With r2SCAN+D3(BJ), we obtain for tetragonal TlInTe5 (space group I-4, No. 82) (I-4 ordering, 33% unlike pairs) (remark: doubtful: it includes the strain energy of another functional's geometry) an E_f of -0.20 eV/atom.